Task: estimate the dielectric-dependent range-separated hybrid r²SCAN result for Mn-for-B substitution in a suspended h-BN monolayer.
Answer: most stable charge with Fermi level in mid gap 0.00 e, highest stable charge 1 e and lowest stable charge -1 e

Q: What does HSE06 give for N adatom on free-standing monolayer GaS?
A: The most stable charge with Fermi level in mid gap is 0.00 e, the highest stable charge is 1 e and the lowest stable charge is -1 e.

Q: What does HSE06 give for free-standing 2H-MoS₂ monolayer with an adsorbed Mn atom?
A: The most stable charge with Fermi level in mid gap is 1 e, the highest stable charge is 1 e and the lowest stable charge is 0.00 e.

Task: estimate the dielectric-dependent range-separated hybrid r²SCAN result for an adatom of Al on free-standing monolayer SnS (puckered) (remark: a further charge may be stable).
Answer: most stable charge with Fermi level in mid gap 1 e, highest stable charge 2 e and lowest stable charge -1 e

Task: estimate the HSE06 result for the F adatom on freestanding monolayer 2H-WS₂ under 4% biaxial tensile strain.
Answer: most stable charge with Fermi level in mid gap 0.00 e, highest stable charge 1 e and lowest stable charge -1 e

Q: What does r²SCAN with HSE06 band edges give for P on O's site in tetragonal PbTiO3 (P4mm) (on the 2c site with 2 Ti neighbours at a mean 1.97 Å, with the pure elements as reservoirs) (remark: an unsure finite-size correction; not checked against measurements)?
A: The most stable charge with Fermi level in mid gap is 5 e.